Calculated properties

[PW91] C in Fd-3m, (111) surface, 8.2 Å film, hydrogen-capped: ionization energy = 3.77 eV
[rVV10] LiNbO3-type LiTaO3, (11-20) face, 7.7 Å film (remark: doubtful: it includes the strain energy of another functional's geometry): surface energy σ = 1.61 J m⁻²
[RPBE] Cd4SO3 in #221: enthalpy of formation = -0.65 eV per atom
[DFT-r2SCAN] WIr3O8 in #148: enthalpy of formation = -1.20 eV per atom
[DFT-PBE] cubic SrTiO3 in #221, neutral titanium vacancy (V_{Ti}), 40-atom cell (remark: doubtful: the moment doesn't fit the electron count, so bands are partly filled on this k-mesh): net spin magnetic moment per cell = 3.331 μB, largest on-site spin moment = 0.453 μB
[DFT-PBEsol] Sc2Zn2InGaO8 in #8: cell volume per atom = 12.0 Å^3/atom
[DFT-PBE] CdGeP2 chalcopyrite: enthalpy of formation = -0.13 eV per atom; vs measured: formation enthalpy -97.2 kJ/mol, or -0.252 eV/atom
[DFT-r2SCAN] baddeleyite-type TiO2 in P21/c, (001) surface, 7.5 Å film: surface energy σ = 0.86 J m⁻²; vs measured: TiO2 (rutile, P42/mnm): mean surface energy 2.2 J/m² (calorimetry)
[DFT (LDA)] ordered Mg0.2Zn0.8S in #160, (11-20) face, 3.9 Å film: ionization energy = 6.26 eV
[DFT-PBEsol] ordered Hf0.5Ti0.5N in #123: electronic DOS in a window of about ±0.4 eV centered on the Fermi energy = 0.392 states/eV per atom, polycrystalline shear modulus in the Voigt-Reuss-Hill approximation = 182.7 GPa, VRH Young's modulus = 453.1 GPa, ν_VRH = 0.240, isotropic aggregate VP = 7.301 km s⁻¹, vt (polycrystal) = 4.271 km s⁻¹
[DFT-PBEsol] LaYSi in #139, neutral interstitial silicon (Si_{i}), 30-atom cell: electronic DOS in a window of about ±0.4 eV centered on the Fermi energy = 0.969 states/eV per atom
[PET-MAD-S 1.6+D3(BJ) (machine-learned potential)] In6AlGaP2Sb6 in #44: isotropic aggregate VP = 3.885 km s⁻¹, vt (polycrystal) = 2.069 km s⁻¹, Debye temperature from elastic constants = 220.2 K